AgIn3P2Te2 [P-4m2] | r2SCAN | formation enthalpy: -0.35 eV/atom
AlAu3 [I4/mmm] | r2SCAN-L | formation enthalpy: -0.14 eV/atom